Simulation summary

Ga2InPAs2 (100) (Imm2) (slab thickness = 8.1 Å) was studied in WC (remark: doubtful: it includes the strain energy of another functional's geometry), where its surface energy equals 0.7 J/m^2.
Within DFT (PBE), TaN (10-10) (P-62m) (slab thickness = 6.0 Å) (remark: doubtful: it includes the strain energy of another functional's geometry) is found to have a surface energy of 3.4 J/m^2.
As measured, In (I4/mmm) has a mean surface energy of 0.63 J/m² (generally measured just below melting point). bcc In (001) (slab thickness = 17.2 Å) was studied in SevenNet-0 (machine-learned potential), where its surface energy equals 0.3 J/m^2.
When the (110) surface of ZnTe (F-43m) is measured, the surface energy is 0.56 J/m² ((110) face, fracture energy, fracture experiments). Within PET-MAD-S 1.6 (machine-learned potential), ZnTe (110) (slab thickness = 10.7 Å) is found to have a surface energy of 0.4 J/m^2.
CdTi (100) (P4/nmm) (slab thickness = 5.7 Å) was studied in PET-OMat-S (machine-learned potential), where its surface energy equals 1.2 J/m^2.
SnInAg (010) (Amm2) (slab thickness = 8.7 Å) was studied in PBE+D3 (remark: doubtful: it includes the strain energy of another functional's geometry), where its surface energy equals 0.8 J/m^2.
Experiment gives Fe (Im-3m) a mean surface energy of 2.1 J/m² (generally measured just below the melting point). bcc Fe (111) (slab thickness = 9.0 Å) was studied in PET-OMat-S (machine-learned potential), where its surface energy equals 2.8 J/m^2.
Within DFT (PBE), B11 AgTi (100) (slab thickness = 8.7 Å) is found to have a surface energy of 1.6 J/m^2.
Within DFT (PBEsol), AlGaN2 (100) (Pmn21) (slab thickness = 9.4 Å) is found to have a surface energy of 2.1 J/m^2.
NbP (110) (I41md) (slab thickness = 8.2 Å) was studied in MACE-MPA-0 (machine-learned potential), where its surface energy equals 1.8 J/m^2.
Within DFT (PBEsol), MoTiN (110) (I41md) (slab thickness = 4.4 Å) is found to have a surface energy of 3.0 J/m^2.
Within MACE-MPA-0 (machine-learned potential), AlInCTe (11-20) (R3m) (slab thickness = 3.6 Å) is found to have a surface energy of 0.5 J/m^2.
Within PBE+D4, the (110) surface of LiAsSe2 (C2/m) (16.2 Å film) (remark: doubtful: it includes the strain energy of another functional's geometry) is found to have a surface energy of 0.3 J/m^2.
Within PET-OMat-S (machine-learned potential), Cr2PAs (100) (Pmn21) (slab thickness = 7.8 Å) is found to have a surface energy of 1.7 J/m^2.
SnPbSe2 (100) (P4/nmm) (slab thickness = 4.3 Å) was studied in DFT (r2SCAN) (remark: doubtful: it includes the strain energy of another functional's geometry), where its surface energy equals 0.2 J/m^2.
Measurements on ZrO2 (monoclinic, P21/c) find a mean surface energy of 3.4 J/m² (surface enthalpy, anhydrous surface, averaged over facets, calorimetry on nanoparticles). The (010) surface of monoclinic ZrO2 (P21/c) (10.5 Å film) was studied in DFT-LDA (remark: doubtful: it includes the strain energy of another functional's geometry), where its surface energy equals 2.6 J/m^2.
Within DFT (PBEsol), the (110) surface of Cs2NaInCl6 (Fm-3m) (7.4 Å film) is found to have a surface energy of 0.2 J/m^2.
Within PET-MAD-S 1.6+D3(BJ) (machine-learned potential), ZnCd2S2Se (11-20) (P3m1) (slab thickness = 8.3 Å) is found to have a surface energy of 0.6 J/m^2.
When Zn (hcp, P63/mmc) is measured, the mean surface energy is 0.8 J/m². Within PET-OMat-S (machine-learned potential), hcp Zn (10-10) (P63/mmc) (slab thickness = 9.1 Å) is found to have a surface energy of 0.5 J/m^2.
Within DFT (r2SCAN), Zn2Mg3O5 (010) (Immm) (slab thickness = 8.6 Å) is found to have a surface energy of 1.0 J/m^2.
Within DFT (PBEsol), Pd4GeSi (100) (C2/m) (slab thickness = 9.9 Å) is found to have a surface energy of 1.1 J/m^2.
Within SevenNet-l3i5 (machine-learned potential), δ-TiH2 (111) (Fm-3m) (slab thickness = 23.0 Å) is found to have a surface energy of 0.8 J/m^2.
Within DFT (PBE), FeNi (10-10) (R-3m) (slab thickness = 3.6 Å) is found to have a surface energy of 2.2 J/m^2.
half-Heusler PtTiGe (110) (F-43m) (slab thickness = 8.5 Å) was studied in DFT (PBE), where its surface energy equals 1.9 J/m^2.